Compound; Space group; System; Theory; Remark; Result
Rb2LiBi; Cmcm; +1% biaxial strain in the (001) plane; vdW-DF-C09; without LO-TO splitting; highest Γ-point phonon frequency 420 1/cm
In2Ga4P3Sb3; P3m1; -; PET-OMat-S (machine-learned potential); -; formation energy from the elements -0.15 eV atom⁻¹